Calculated properties

With r2SCAN, we obtain for trigonal RePt3B (P-3m1, no. 164) (remark: the magnetic order is undecided) a magnitude of the spin polarisation of the Fermi-level density of states of 0.0 %.